First-principles data

According to PBEsol, perovskite-phase BaZrO3 with 1 lanthanum and 1 sodium co-substituted for barium in every 8 formula units (minimum-energy configuration among those sampled, fully optimized, P-4m2 symmetry, a ≤ b ≤ c in pseudocubic notation) (remark: not checked against measurements) has a lattice constant a of 4.137 Å, a b-axis lattice constant of 4.137 Å, a c-axis lattice constant of 4.169 Å, a V/f.u. of 71.34 Å^3 and an average bond angle at the anions bridging octahedra of 164.1 degrees.
At the r²SCAN on HSE06 geometries level, Co substituting for Ti (Co_Ti) in anatase TiO2 (charge +1, spin 1, about Cs symmetry, nucleus: O with 1 Co at 1.85 Å and 2 Ti at 1.97 Å, 1.85 Å from the atom with the most spin) (remark: a lower, rearranged state exists; in a test radical the isotropic part was over 25% off the all-electron value) shows a ¹⁷O A_iso of -4.32 MHz and a ¹⁷O anisotropic hfi parameter (A∥ − a)/2 of -2.98 MHz.
According to PBE0-D3(BJ)/SMD//B3LYP-D4, the aqueous oxidation of the Si-H bond of SiH-H on an edge of a ten-atom cage cut from silicon and capped with H, as on a (100) face (a cluster model of silicon) by peracetic acid with HF (3 extra explicit H2O, preassociated etchant at 1 mol/L, concerted oxidation) (remark: this method missed its lab check) has a G(reactant complex) − G(separated reactants) at 25 °C of 20.6 kJ mol⁻¹, a transition-state free energy at 25 °C referenced to infinitely separated reactants (Si–O and H–O bonds formed, Si–H and O–O bonds broken, 4 H transferred) of 110.2 kJ mol⁻¹ and a Gibbs energy ΔG of the post-reactive complex relative to the reactants at infinite separation (25 °C) of -394.8 kJ mol⁻¹.
According to CCSD(T)//ωB97X-D3(BJ), the vapor-phase oxidative addition (OA) step Co(CH2CHCH2)(CO)2 + HI → CoH(CH2CHCH2)I(CO)2 (remark: the same calculation in ωB97M-V missed its lab check on activation energies; a large T1 diagnostic; its basis overbinds saddles with such heavy atoms, so the barrier is probably too low) has an enthalpy of the singlet transition state for step 2 of 2 relative to the separated reactants at 298 K of -35.2 kJ mol⁻¹.